DFT results

Sr2Pt2Al3 (C2/m, monoclinic) by r²SCAN+SOC => density of states within about 0.4 eV of the Fermi energy 0.391 states/eV per atom
TiB (Pnma), Pb substituting for Ti, 6.25% Pb by r²SCAN+SOC => density of states within about 0.4 eV of the Fermi energy 0.444 states/eV per atom
NdIrInGa4 (P4/mmm) by mBEEF => density of states within about 0.4 eV of the Fermi energy 0.440 states/eV per atom, near-E_F spin polarization 32.39 %, maximum local spin moment 2.927 μB
filled β-Mn-type Mo3Pd2N, O(N), site fraction 1/4 by PBEsol => density of states within about 0.4 eV of the Fermi energy 0.528 states/eV per atom
ScTaFe4 (F-43m, cubic), C(i)^{×}, supercell size: 24 atoms by PBEsol => density of states within about 0.4 eV of the Fermi energy 0.990 states/eV per atom, near-E_F spin polarization -8.85 %, net spin magnetisation per cell 20.76 μB, maximum local spin moment 1.717 μB
Sc2Ni3Zn (P63/mmc), Mg substituting for Sc, 1 in 12 by LDA => density of states within about 0.4 eV of the Fermi energy 0.640 states/eV per atom
Ni3Bi2Se2 (I213, cubic), S(Se), site fraction 1/8 by optB88-vdW => density of states within about 0.4 eV of the Fermi energy 0.344 states/eV per atom
Sr5Mg4Zn (P4/mmm), Hg substituting for Zn, 1 in 4 by r²SCAN+SOC => density of states within about 0.4 eV of the Fermi energy 0.809 states/eV per atom
NbWAlC (P-3m1, trigonal), Ge(Al), site fraction 1/8 by PBEsol => density of states within about 0.4 eV of the Fermi energy 0.444 states/eV per atom
In6P2As3Sb (P3m1, trigonal) by BEEF-vdW => density of states within about 0.4 eV of the Fermi energy 0.476 states/eV per atom
W7Mo5 (Cmmm) by HSE06 => density of states within about 0.4 eV of the Fermi energy 0.401 states/eV per atom
LaCo2BP (I4mm, tetragonal), Y(La), site fraction 1/5 by PBEsol => density of states within about 0.4 eV of the Fermi energy 0.606 states/eV per atom